Calculated properties

r2SCAN+D3(BJ) run on ordered HfS₀.₅Te₁.₅ (C2/m) (remark: doubtful: the result may have an error that comes from the set-up or the analysis) finished: distance from Hf to its farthest first-shell neighbor = 2.914 angstrom
HSE06 run on HfBaSb₂O₈ (C2/m), (001) biaxial strain, ε = +1.5% finished: distance from Hf to its farthest first-shell neighbor = 2.092 angstrom, lattice strain perpendicular to the (001) planes = -0.841 %
r2SCAN run on InTi₂Hf₂ (Pmmm), (001) biaxial strain, ε = -2% finished: distance from Hf to its farthest first-shell neighbor = 3.405 angstrom, lattice strain perpendicular to the (001) planes = 2.172 %
r2SCAN run on HfAg₂Rb₂Te₄ (C2/m), (001) biaxial strain, ε = +1% finished: distance from Hf to its farthest first-shell neighbor = 2.971 angstrom, lattice strain perpendicular to the (001) planes = -0.769 %
HSE06 run on HfO2 (Pmn21) finished: distance from Hf to its farthest first-shell neighbor = 2.283 angstrom
r2SCAN run on Hf2IrSi2 (C2/m), at 8 GPa finished: distance from Hf to its farthest first-shell neighbor = 3.391 angstrom, relative change in volume ΔV/V0 = -3.716 %
r2SCAN run on Hf₂N₂O (C2/m), (001) biaxial strain, ε = -1% finished: distance from Hf to its farthest first-shell neighbor = 2.388 angstrom, lattice strain perpendicular to the (001) planes = 0.714 %
HSE06 run on ordered Hf₀.₅Zr₀.₅Si₂C₃ (Cm), (001) biaxial strain, ε = -1% finished: distance from Hf to its farthest first-shell neighbor = 2.184 angstrom, lattice strain perpendicular to the (001) planes = 1.122 %
PBEsol run on Co₄HfSc₃ (Pmmm), (001) biaxial strain, ε = +0.75% finished: distance from Hf to its farthest first-shell neighbor = 2.693 angstrom, lattice strain perpendicular to the (001) planes = -0.644 %
r2SCAN run on Rh₅Hf (Cmmm), (100) biaxial strain, ε = +1.5% finished: distance from Hf to its farthest first-shell neighbor = 2.839 angstrom, lattice strain perpendicular to the (100) planes = -1.538 %
r2SCAN run on Ti₄HfN (C2/c), (010) biaxial strain, ε = +1.2% finished: distance from Hf to its farthest first-shell neighbor = 3.157 angstrom, lattice strain perpendicular to the (010) planes = -1.064 %
r2SCAN run on MoNb₃Hf₂N₆ (Amm2), (001) biaxial strain, ε = -2% finished: distance from Hf to its farthest first-shell neighbor = 2.294 angstrom, lattice strain perpendicular to the (001) planes = 1.321 %
r2SCAN run on Ti₂HfBa₃O₉ (Amm2), (010) biaxial strain, ε = -0.75% finished: distance from Hf to its farthest first-shell neighbor = 2.088 angstrom, lattice strain perpendicular to the (010) planes = 0.395 %
r2SCAN run on ordered Hf₃Al₀.₅Ga₀.₅N (Amm2), under uniaxial strain of +1.6% in the [001] direction finished: distance from Hf to its farthest first-shell neighbor = 2.257 angstrom, average transverse strain = -0.424 %
HSE06+D3 run on Zr₂HfS₅Te (P1), (001) biaxial strain, ε = -1% finished: distance from Hf to its farthest first-shell neighbor = 2.532 angstrom, lattice strain perpendicular to the (001) planes = 0.383 %
r2SCAN run on Hf2TiO5 (Cmc21), at 6 GPa finished: distance from Hf to its farthest first-shell neighbor = 2.213 angstrom, relative change in volume ΔV/V0 = -3.575 %
r2SCAN run on ZrSi2-type hafnium digermanide, under uniaxial strain of -3% in the [100] direction finished: distance from Hf to its farthest first-shell neighbor = 3.106 angstrom, average transverse strain = 0.884 %
r2SCAN run on AlHf₇C₂N₂ (Pmm2) finished: distance from Hf to its farthest first-shell neighbor = 2.387 angstrom
PBEsol run on Sn₃HfO₈ (Cmmm) finished: distance from Hf to its farthest first-shell neighbor = 2.072 angstrom
r2SCAN+rVV10 run on WHfSe₄ (P2/m), (001) biaxial strain, ε = +0.75% finished: distance from Hf to its farthest first-shell neighbor = 2.648 angstrom, lattice strain perpendicular to the (001) planes = -0.418 %
HSE06 run on hafnium silicate (Cmmm), (010) biaxial strain, ε = -1.2% finished: distance from Hf to its farthest first-shell neighbor = 2.091 angstrom, lattice strain perpendicular to the (010) planes = 0.196 %
rev-vdW-DF2 run on ordered Hf₀.₅Zr₀.₅VSe₄ (P2/m), at 2 GPa finished: distance from Hf to its farthest first-shell neighbor = 2.638 angstrom, relative change in volume ΔV/V0 = -4.773 %
r2SCAN run on ordered Hf₀.₅Ti₀.₅MoSi₂ (Pmm2), at 1.5 GPa finished: distance from Hf to its farthest first-shell neighbor = 3.172 angstrom, relative change in volume ΔV/V0 = -0.929 %
HSE06+D3 run on hafnium triselenide (Cmcm), (010) biaxial strain, ε = -1% finished: distance from Hf to its farthest first-shell neighbor = 2.831 angstrom, lattice strain perpendicular to the (010) planes = 0.391 %